| compound | space group | functional | remark | E_mix (ref. HfTe2 and NbTe2, both P-3m1) [meV atom⁻¹] |
|---|---|---|---|---|
| trigonal Nb2HfTe6 | P-31m, trigonal | PET-OMat-S (machine-learned potential) | doubtful: it includes the strain energy of another functional's geometry | 22.4 |